- cubic GaP, v<sub>P</sub>–Te<sub>P</sub>, charge +2: r2SCAN average net Bader charge of 2 phosphorus atoms at a distance of 5.0 Å from the defect centre -0.78 e, Bader charge of one P atom 5.1 Å from the defect center -0.78 e, Bader charge of one P atom 5.5 Å from the defect center -0.77 e
- AlCTi<sub>2</sub> (space group P6<sub>3</sub>/mmc), one P atom captured by the Al monovacancy, P next to 6 Ti and 6 Al: r2SCAN Bader charge on P -1.58 e, Bader atomic volume of phosphorus 25.9 Å^3
- Al<sub>3</sub>Nb (space group I4/mmm), migration of the P interstitial, at the highest saddle for diffusion in three dimensions, P next to 4 Al and 2 Nb, host Al displaced off the lattice sites: r2SCAN Bader charge on P -2.54 e, Bader atomic volume of phosphorus 22.2 Å^3
- bare (110) face of InP, surface P atom (bonded to 3 In, and to Si of the adsorbate; 0.4 Å below the adsorbate-free surface's top heavy atom) beside reacted SiH2Cl2 (split into ClH2Si (on P) and Cl (on In)), coverage 0.68 per nm²: r²SCAN on r²SCAN+rVV10 geometries (remark: other products may be lower) initial-state Bader charge of P (no core hole) -1.21 e, final-state Bader charge of P, including the core-hole charge -1.13 e
- sphalerite-type CdTe, P<sub>Te</sub>–As<sub>Te</sub>, charge +2, atom: P with 1 As at 2.34 Å and 3 Cd at 2.50 to 2.60 Å, part of the defect: r2SCAN ground-state partial charge on phosphorus from Bader analysis -0.58 e
- NTa (space group P-6m2), cleavage along a (10-10) plane doped with P at N sites, WC-type structure, 2.95 P per nm² or 1 per 4 primitive cells of the plane, neutral cell, cut between atomic planes 1.70 Å apart, with N outermost on one side and Ta on the other, with P on the relaxed surface after cleaving, on the side cut with Ta outermost: r2SCAN (remark: r2SCAN probably overstates the clean faces' magnetism) Bader charge on P -1.16 e, shortest P-Ta interatomic distance 2.556 Å, signed perpendicular distance Δz of P above the outermost atom of the host 1.13 Å
- P atom occupying an Zr site in amorphous Zr<sub>41</sub>Si<sub>11</sub>N<sub>48</sub>, mean over sites: r2SCAN (remark: a learned potential made the glass) Bader charge of P 1.57 e, V<sub>Bader</sub>(P) 12.6 Å^3, P magnetic moment 0 μB, nearest-neighbor distance of P 1.70 Å
- P interstitial in a-Ta<sub>50</sub>C<sub>25</sub>N<sub>25</sub>, relaxed from the largest voids, mean over sites: r2SCAN (remark: a learned potential made the glass) electrons lost by P at the lowest-barrier hop's transition state (Bader analysis) -0.61 e, Bader volume of P at the transition state of the easiest hop 16.2 Å^3, atomic magnetic moment of P at the saddle of the minimum-barrier hop 0 μB, d<sub>NN</sub>(P) at the saddle point of the lowest-barrier hop 1.93 Å
- AlMo<sub>3</sub> (space group Pm-3n), one P atom captured by the Mo monovacancy, P next to 11 Mo and 1 Al, one Al atom moved from its own site to a site of Mo: r2SCAN Bader charge on P -1.16 e, Bader atomic volume of phosphorus 16.6 Å^3
- P on Ti's site in amorphous Ti35Al15N50, mean over sites: r2SCAN (remark: a learned potential made the glass) Bader charge of P 1.88 e, V<sub>Bader</sub>(P) 10.1 Å^3, P magnetic moment 0 μB, nearest-neighbor distance of P 1.68 Å